low-density non-crystalline InGaZnO4 (mass density 5.24 g/cm³), Ga atom (with a share of the trapped electrons; neighbours O at 1.84, 1.88 and 1.89 Å; nearest metal Zn at 2.56 Å; 1.67 Å from the defect) at an O vacancy holding one H (charge -1; as H on metal; the missing O was bonded to 1 Ga and 2 Zn; nearest metals Zn at 1.3 Å, Zn at 1.6 Å, Ga at 1.7 Å, In at 3.1 Å and Zn at 3.5 Å) by r²SCAN (remark: a learned potential made the glass; metals trap two of the electrons, and in HSE06 such forms are almost never as stable as charge +1) => increase in s-electron count within the atomic sphere relative to the same atom without the defect 0.06